DFT results

amorphous InGaZnO4 with 6.9 OH per nm², O atom (in C2H6GaO; bonded to H and Ga, and to Ga of the surface) of the adsorbed product of the step O-GaEt2* + H2O → O-GaEt(OH)* + C2H6 (earlier: GaEt3 binds at O-H and loses Et as C2H6), coverage 0.86 per nm² | PBEsol ΔSCF on r2SCAN+rVV10 geometries (remark: not checked against measurements; one small patch, and a learned potential made the glass; the surface is metastable, as it has a lower form; the product may have lower forms) | O 1s CLS relative to O coordinated to 2 H in an isolated H2O molecule: -2.31 eV
α-quartz SiO2 (P3221), P on Si's site next to S on O's site, charge +1, atom: O with 1 P at 1.53 Å and 1 Si at 1.69 Å, 1.5 Å from the defect | PBEsol ΔSCF on r2SCAN geometries (remark: such values missed their lab check) | O 1s core-level binding energy shift from the defect-free crystal: 2.19 eV
In-Ga-O in the amorphous phase (In:Ga at. ratio 1:5), O atom (neighbours Ga at 1.86 Å (which has 5 O), Ga at 1.91 Å (3 O), Ga at 1.95 Å (5 O); 2.29 Å from the defect) at an O vacancy holding one H (charge -1; as H on metal; the missing O was bonded to 3 Ga; nearest metals Ga at 1.9 Å, Ga at 2.0 Å, Ga at 2.6 Å, Ga at 3.2 Å and Ga at 3.4 Å) | HSE06 ΔSCF on r2SCAN geometries (remark: not checked against measurements; a learned potential made the glass; metals trap two of the electrons, and in HSE06 such forms are almost never as stable as charge +1; without the cell's charged background, about 0.2 eV higher per unit of positive charge) | E_B(O 1s) − ⟨E_B(O 1s, defect-free film)⟩: -0.95 eV